formula & space group & system & functional & remark & result \\
\hline
Er3CuSnS7 (erbium copper tin sulfide) & No. 173 & tin antisite on the erbium site, in the growth environment that most promotes this defect & r²SCAN with HSE06 band edges & - & energy of defect formation with the Fermi level at the gap centre 0.48 eV \\
CuInGa4Se8 & P-42m & (103) surface, ending in Se over Se and Ga & r²SCAN+rVV10 & - & energy of occupied surface states above the valence band maximum 0.19 eV; direction-averaged surface stress (tensile positive) 0.3 N/m \\
Sr3ZnPtO6 (strontium zinc platinum oxide) & No. 167 & oxygen-site vacancy & r²SCAN with HSE06 band edges & further charges may be stable & PL band width W(300 K) for electron capture by the +1 state 0.59 eV \\
Cu2InGaTe2Se2 & No. 5 & praseodymium substitutional on indium, in the growth environment that most promotes this defect & r²SCAN+rVV10 with HSE06 band edges & - & energy of defect formation with the Fermi level at the gap centre 1.50 eV \\